First-principles data

## rock-salt LaS [Fm-3m]
DFT (r2SCAN) results
elastic Debye temperature: 311.5 K
experiment: Debye temperature = 276 K (NaCl type, calorimetric, from specific heat at helium temperatures)

## ε-ZrH2 [I4/mmm]
DFT (PBEsol) results
elastic Debye temperature: 398.3 K

## wurtzite HgS [P63mc]
DFT (PBEsol) results
elastic Debye temperature: 164.8 K
experiment: HgS (phase not stated): Debye temperature = 152 K (calorimetric, extrapolated to 0 K)

## Li-Cu compound LiCu [P4/mmm]
PET-OMAD-S (machine-learned potential) results
elastic Debye temperature: 262.5 K

## wurtzite GaN [P63mc]
DFT (PBEsol) results
elastic Debye temperature: 615.6 K
experiment: Debye temperature = 600 K (wurtzite)

## Ag-Cu-Ti compound AgCuTi [P3m1]
DFT (PBEsol) results
elastic Debye temperature: 261.6 K

## NiAs-type PtSb
DFT (PBEsol) results
elastic Debye temperature: 203.8 K

## NbSiC2 [P3m1]
DFT (r2SCAN) results
elastic Debye temperature: 634.5 K

## RhAgCu2 [P4/mmm]
DFT (PBEsol) results
elastic Debye temperature: 286.5 K

## scandium lead selenide (ScPb3Se4) [Pm-3m]
DFT (PBEsol) results
elastic Debye temperature: 197.9 K

## mercury zinc sulfide (HgZnS2) [P63mc]
DFT (PBEsol) results
elastic Debye temperature: 228.1 K

## lithium palladium oxide (Li2PdO2) [Immm]
DFT (PBEsol) results
elastic Debye temperature: 470.1 K

## zinc-blende GaSb, (001) plane strained biaxially by +2%
DFT (PBEsol) results
elastic Debye temperature: 253.3 K
experiment: unstrained GaSb (cubic, F-43m): Debye temperature = 269 K (300 K)

## TiAgGa2 [P-6m2]
DFT (r2SCAN) results
elastic Debye temperature: 360.6 K

## B27 TiSi
DFT (PBEsol) results
elastic Debye temperature: 664.7 K

## Ta-Co-Ni-Al compound TaCoNiAl [P4mm]
DFT (r2SCAN) results
elastic Debye temperature: 437.5 K

## beryllium mercury sulfide (BeHgS2) [P-4m2]
DFT (PBEsol) results
elastic Debye temperature: 286.3 K

## Ti-Cu-Al compound TiCuAl [I4mm]
DFT (r2SCAN) results
elastic Debye temperature: 493.9 K

## WGeV [I4mm]
DFT (r2SCAN) results
elastic Debye temperature: 357.5 K

## ZrWN [P3m1]
DFT (r2SCAN) results
elastic Debye temperature: 450.0 K

## Al2SbP [R-3m]
DFT (PBEsol) results
elastic Debye temperature: 304.7 K

## ScInN2 [P4/mmm]
DFT (PBE) results
elastic Debye temperature: 600.1 K

## K4Br3F [Pm-3m]
DFT (PBEsol) results
elastic Debye temperature: 192.3 K

## tantalum niobium carbide (TaNbC) [P3m1]
DFT (PBEsol) results
elastic Debye temperature: 457.5 K

## LiBePS4 [I-4]
DFT (PBEsol) results
elastic Debye temperature: 374.3 K

## V2MoB6 [R-3m]
PET-OMAD-S (machine-learned potential) results
elastic Debye temperature: 914.8 K

## AlB2-type ScB2
DFT (PBEsol) results
elastic Debye temperature: 1119 K
experiment: Debye temperature = 1020 K (AlB2 type)

## Cs2SnBr2Cl4 [I4/mmm]
PET-OMat-S (machine-learned potential) results
elastic Debye temperature: 109.3 K

## Hf2CP [P-3m1]
DFT (PBEsol) results
elastic Debye temperature: 363.9 K

## chalcopyrite-type LiPN2
DFT (PBEsol) results
elastic Debye temperature: 906.9 K

## rock-salt CdS
DFT (PBEsol) results
elastic Debye temperature: 306.5 K
experiment: CdS (wurtzite, P63mc): Debye temperature = 219 K (0 K)

## SbCuS2 [P3m1]
DFT (PBEsol) results
elastic Debye temperature: 299.0 K